Calculated properties

At the r2SCAN level, Mg8AgBe7Si16P32 (I-4) shows a K0 of 87 GPa. At the PBEsol level, Fe4Co5 (I4/mmm) shows a K0 of 222 GPa. At the r2SCAN+rVV10 level, In3Te2Se2 (C2/m) shows a K0 of 46 GPa. According to r2SCAN+rVV10, InAsS (P21/m) has a K0 of 36 GPa. According to r2SCAN+rVV10, La10MgTi7O30 (P3) has a K0 of 164 GPa. According to r2SCAN+U+rVV10, Mg4VO5 (I4/m) has a K0 of 174 GPa. At the r2SCAN level, SrCaCrNbO6 (Pc) shows a K0 of 180 GPa. At the r2SCAN+rVV10 level, AlTi2V2N3 (P63/mmc) shows a K0 of 216 GPa. According to r2SCAN+rVV10, LuMgCuAs2 (P3m1) has a K0 of 77 GPa. According to r2SCAN, Y4Ni3Ge (Pmm2) has a K0 of 80 GPa. According to r2SCAN, Cu4CdGe2S7 (Cc) has a K0 of 77 GPa. According to r2SCAN+rVV10, CuHg2GaSe4 (I-42m) has a K0 of 61 GPa. At the r2SCAN level, Mg2Cu (Fddd) shows a K0 of 62 GPa. According to r2SCAN, HfZr2Ge2 (P4/mbm) has a K0 of 134 GPa. According to r2SCAN+rVV10, Na3AuSe2 (R-3c) has a K0 of 28 GPa. At the r2SCAN level, Mn2RhTe6 (P-31m) shows a K0 of 31 GPa. At the r2SCAN level, Gd3NSe3 (Pnma) shows a K0 of 61 GPa. At the r2SCAN level, SrMgF4 (P21) shows a K0 of 74 GPa. At the r2SCAN level, YAgGe (P-62m) shows a K0 of 91 GPa. At the r2SCAN level, Ra5Si2N6 (P212121) shows a K0 of 61 GPa. According to r2SCAN+rVV10, Ge5Te7 (C2/m) has a K0 of 30 GPa. According to r2SCAN, Zr2B (I4/mcm) has a K0 of 137 GPa. At the r2SCAN level, Pd2Sb (I4/mmm) shows a K0 of 140 GPa. At the r2SCAN level, Eu3Ti2O5 (Immm) shows a K0 of 121 GPa.